First-principles data

We ran r2SCAN+rVV10 shifted to the HSE06 gap on Ac1 Ce2 Rb3 S6 (#12) and found that its refractive index in the long-wavelength limit is 1.97, its clamped-ion dielectric permittivity ε(∞) is 3.87, its real refractive index (589 nm) is 2.02, its long-wavelength Δn is 0.083, its birefringence Δn at 589 nm is 0.095 and its νd is 26.

When Cs2 I3 Tl1 (#71) is calculated with r2SCAN shifted to the HSE06 gap + spin-orbit coupling, the refractive index in the long-wavelength limit is 1.90, the clamped-ion dielectric permittivity ε(∞) is 3.62, the real refractive index (589 nm) is 1.99, the long-wavelength Δn is 0.023, the birefringence Δn at 589 nm is 0.032 and the νd is 14.

We ran r2SCAN shifted to the HSE06 gap on Cd1 O2 Zn1 (#115) and found that its refractive index in the long-wavelength limit is 2.19, its clamped-ion dielectric permittivity ε(∞) is 4.79, its real refractive index (589 nm) is 2.24, its long-wavelength Δn is 0.001, its birefringence Δn at 589 nm is 0.147 and its threshold energy for direct absorption of 1 per micrometer is 1.45 eV.

When O5 S1 Sr2 (#12) is calculated with r2SCAN shifted to the HSE06 gap, the refractive index in the long-wavelength limit is 1.67, the clamped-ion dielectric permittivity ε(∞) is 2.79, the real refractive index (589 nm) is 1.69, the long-wavelength Δn is 0.032, the birefringence Δn at 589 nm is 0.035 and the νd is 54.

We ran r2SCAN shifted to the HSE06 gap on Cs1 O4 Si1 Y1 (#11) and found that its refractive index in the long-wavelength limit is 1.69, its clamped-ion dielectric permittivity ε(∞) is 2.87, its real refractive index (589 nm) is 1.71, its long-wavelength Δn is 0.030, its birefringence Δn at 589 nm is 0.031 and its νd is 57.

We ran r2SCAN+rVV10 shifted to the HSE06 gap on Ce1 Cl4 H2 Y1 (#187) and found that its refractive index in the long-wavelength limit is 1.81, its clamped-ion dielectric permittivity ε(∞) is 3.27, its real refractive index (589 nm) is 1.83, its long-wavelength Δn is 0.108, its birefringence Δn at 589 nm is 0.118 and its νd is 48.

We ran r2SCAN shifted to the HSE06 gap on Au3 Ba1 H6 K1 (#146) and found that its refractive index in the long-wavelength limit is 1.99, its clamped-ion dielectric permittivity ε(∞) is 3.94, its real refractive index (589 nm) is 2.12, its long-wavelength Δn is 0.103, its birefringence Δn at 589 nm is 0.177 and its νd is 9.1.

When Ba6CmO8 (Fm-3m) is calculated with r2SCAN shifted to the HSE06 gap, the refractive index in the long-wavelength limit is 1.99, the clamped-ion dielectric permittivity ε(∞) is 3.98, the real refractive index (589 nm) is 1.77, the threshold energy for direct absorption of 1 per micrometer is 1.55 eV, the calculated absorption onset energy minus bandgap is 0.14 eV and the threshold energy for direct absorption of 10 per micrometer is 1.65 eV.